Computed values

1. Heusler AlFe₂V, (110)-plane biaxial strain: -1%: WC theoretical band gap 0.00 eV
2. Al₃YLa₂O₉ (P-3m1), uniaxial strain ∥ [11-20]: +1.6%, transverse dimensions constant: AM05 theoretical band gap 3.07 eV
3. schreibersite (triiron phosphide), uniaxial strain ∥ [001]: +1%, transverse dimensions constant: PBEsol net moment 1.32 μB per atom [expt.: unstrained Fe3P (I-4): saturation moment per atom 1.38 μB]
4. NbMo3C2N2 (P3m1), -0.8% uniaxial strain along [11-20]: LDA theoretical band gap 0.00 eV
5. BiSbSe₃, two-dimensional (2D) nanosheet, biaxial in-plane strain ε = -1%: r²SCAN energy relative to the unstrained cell 1.849 meV/atom, mean in-plane stress, positive in tension -0.975 N/m
6. Ru₂WNb₂Ta (P4mm), (110)-plane biaxial strain: -0.75%: PBEsol density of states within about 0.2 eV of the Fermi level 0.800 states/eV per atom, energy relative to the unstrained cell 2.249 meV/atom, mean in-plane stress, positive in tension -2.879 GPa
7. AgAl (C2/m): PBEsol mean distance from the Ag site to its first shell of neighbours 2.779 Å
8. zirconium(IV) silicate (P2₁/c): PBEsol energy of formation -2.99 eV per atom [expt.: ZrSiO4 (phase not stated): formation enthalpy -2033.4 kJ/mol (298 K)]
9. Ti₃WCN₃ (P3m1), +0.5% strain applied along the [11-20] axis: GFN1-xTB (tight binding) energy relative to the unstrained cell 0.392 meV/atom, uniaxial stress, positive in tension 2.099 GPa
10. beta-trigermanium tetranitride (P6₃/m), P63 starting geometry: PBEsol theoretical band gap 2.12 eV
11. ReMoW₂S₈ (P-6m2), 1.5 GPa: rev-vdW-DF2 volume 17.4 Å³ per atom
12. Lu₂MgO₄ (I4/mmm), 1.5 GPa: LDA volume 10.8 Å³ per atom
13. Si₃Ge₅ (P-43m), under biaxial strain of +1% in the (001) plane, other dimensions fixed: PBE0@PBE theoretical smallest direct gap 1.622 eV
14. δ′-dititanium nitride, (001)-plane biaxial strain: -0.75%: GFN1-xTB (tight binding) energy relative to the unstrained cell 0.855 meV/atom, mean in-plane stress, positive in tension -1.709 GPa
15. V₂Li₄Na₂O₇ (C2): r²SCAN net moment 0.00 μB per atom
16. MnSi2 (Fm-3m): PBE theoretical band gap 0.00 eV